formula, case, theory, remark, optical effective mass of the conduction electrons [mₑ], bare plasma energy [eV]
2H-phase MoSe2 (P63/mmc) with 1.56% Cl-for-Se substitution (dopant concentration 5.0×10²⁰ cm⁻³), "bulk layered crystal, periodic neutral dopants, undoped r2SCAN+rVV10 lattice, site symmetry 3m, no SOC", r2SCAN on r2SCAN+rVV10 geometries, "the same calculation in HSE06 missed its lab check; another form is close in energy, and other methods may prefer it; the mass is rough, as the band is strongly mixed; the sampled k-points may miss some valleys", 0.739, 0.970
"BAs:Sn (F-43m, [Sn] = 2.3×10²¹ cm⁻³, 6.25% of the B sublattice)", "periodic dopants in charge state q = 0, undoped lattice parameters from r2SCAN, w/o SOC", TASK on r2SCAN geometries, the same calculation in HSE06 missed its lab check, 0.393, 2.83
titanium-doped P6₃mc ZnO with 1.39% substitution on the zinc sublattice (5.9×10²⁰ dopant atoms/cm³), "periodic dopants in charge state q = 0, undoped lattice parameters from r2SCAN, w/o SOC", LAK on r2SCAN geometries, the same calculation in HSE06 missed its lab check, 0.481, 1.84